Calculated properties

Compound  Symmetry  Case  Method  Result
Ba4Zn  I4/mmm  -  DFT-r2SCAN  cell volume per atom 52.5 A^3/atom
inverse spinel Zn2SnO4  Imma  interstitial Cl  DFT-r2SCAN  volume occupied by a single inserted Cl atom 18.6 Å^3; net spin moment change of the simulation cell after inserting one chlorine atom 1 Bohr magnetons
SrNi3  R-3m  -  DFT-r2SCAN  cell volume per atom 15.4 A^3/atom
WN2  P6422  neutral N vacancy  DFT-r2SCAN  change in net magnetic moment per vacancy 0.00 Bohr magnetons
(1 0 0) Sc16Co24Ir7Ag surface  C2/m  -  DFT-r2SCAN  specific surface energy 2.02 J/m2
Ta2W3Mo4  P-3m1  -  DFT-r2SCAN  K0 275 GPa
CaLaGa  P63/mmc  -  DFT-r2SCAN  magnetization M 0.00 μ_B/atom
Ni4SiP  Pnma  -  DFT-r2SCAN  ΔHf -0.51 eV/atom